Simulation summary

RPBE at r2SCAN's lattice predicts that C on Si's site next to Sb on Si's site in diamond cubic Si (Fd-3m) (charge -1, Cs but nearly C3v symmetry) has a mean distance from C to 3 Si neighbours (for the defect's C, 64-site cell, one k-point) of 1.911 Å.